DFT results

Within PET-OMat-S (machine-learned potential), Cu2InAlS4 (I-4) (-1% biaxial strain in the (001) plane) is found to have an E_strain of 1.024 meV per atom and a mean in-plane normal stress in the tension-positive convention of -0.809 GPa.

Within CHGNet 0.3.0 (machine-learned potential), C2N3V2W3 (Pm) ((001) in-plane biaxial strain of +1.5%) is found to have an E_strain of 4.901 meV per atom and a mean in-plane normal stress in the tension-positive convention of 5.342 GPa.

Within GFN1-xTB (tight binding), 2H-WSe2 (P63/mmc) (-3% biaxial strain in the (0001) plane) is found to have an E_strain of 22.74 meV per atom and a mean in-plane normal stress in the tension-positive convention of -6.798 GPa.

TiNbCo4Al2 (P-4m2) (+1% biaxial strain in the (001) plane, other dimensions held) was studied in PBE, where its E_strain equals 3.042 meV per atom and its mean in-plane normal stress in the tension-positive convention equals 3.906 GPa.

C3Mo2N4Ti5 (Imm2) ((100) in-plane biaxial strain of +3%) was studied in PBEsol, where its E_strain equals 31.95 meV per atom and its mean in-plane normal stress in the tension-positive convention equals 16.86 GPa.

GeSi3 (C2) ((001) in-plane biaxial strain of -4.5%) was studied in MACE-MPA-0 (machine-learned potential), where its E_strain equals 33.35 meV per atom and its mean in-plane normal stress in the tension-positive convention equals -5.370 GPa.

A nanosheet of Bi2SeTe2 (+2% in-plane biaxial strain) was studied in PET-OMat-S+D3(BJ) (machine-learned potential), where its E_strain equals 5.391 meV per atom and its mean normal membrane stress (tension positive) equals 1.317 N/m.

Within PET-OMAD-S (machine-learned potential), Si2GeSn (P3m1) (+0.75% uniaxial strain along [11-20]) is found to have an E_strain of 0.370 meV per atom and a uniaxial stress (+ tensile, − compressive) of 0.665 GPa.

Within PET-MAD-S 1.6+D3(BJ) (machine-learned potential), HfO4Ti (Pmn21) (applied [001]–[010] shear of +1.12%) is found to have an E_strain of 0.063 meV per atom and a σ_shear of 0.120 GPa.

Within GFN1-xTB (tight binding), CoNi2Si6 (I4/mmm) (+2% uniaxial strain along [100], other dimensions held) is found to have an E_strain of 3.023 meV per atom and a uniaxial stress (+ tensile, − compressive) of 3.166 GPa.

Within CHGNet 0.3.0 (machine-learned potential), spinel CdCr2Se4 (Fd-3m) (uniaxially strained by -2% along [111]) is found to have an E_strain of 1.395 meV per atom and a uniaxial stress (+ tensile, − compressive) of -0.894 GPa.

Bi2Te (P-3m1) ((0001) in-plane biaxial strain of +0.75%) was studied in LDA, where its E_strain equals 0.545 meV per atom and its mean in-plane normal stress in the tension-positive convention equals 0.300 GPa.

Within CHGNet 0.3.0 (machine-learned potential), C11b AlCr2 (ε = +2% along [110], all other strain components zero) is found to have an E_strain of 3.428 meV per atom and a uniaxial stress (+ tensile, − compressive) of 4.529 GPa.

InN6Sc5 (P2/m) (uniaxially strained by +1% along [010]) was studied in MACE-MPA-0 (machine-learned potential), where its E_strain equals 1.297 meV per atom and its uniaxial stress (+ tensile, − compressive) equals 3.528 GPa.

BBaF10P (P-62m) ((0001) in-plane biaxial strain of +0.5%) was studied in PBE, where its E_strain equals 0.361 meV per atom and its mean in-plane normal stress in the tension-positive convention equals 0.195 GPa.

4H-CSi ((0001) in-plane biaxial strain of -1%) was studied in GFN1-xTB (tight binding), where its E_strain equals 3.530 meV per atom and its mean in-plane normal stress in the tension-positive convention equals -5.087 GPa.